Simulation summary

Task: estimate the HSEsol result for Li3TaZn2As4 [P-42m] (no spin).
Answer: calculated direct gap Eg^dir 2.30 eV and theoretical density 5.02 g cm⁻³

Task: estimate the DFT-HSE06 result for Hf3ON3Cl [R-3m].
Answer: calculated direct gap Eg^dir 3.46 eV